{"compound": "SnHgAgCuS4", "space_group": "I-4", "method": "vdW-DF3-opt1", "energy of mixing from Cu2HgSnS4 and Ag2HgSnS4 in the I-42m structure [meV/atom]": -3.794}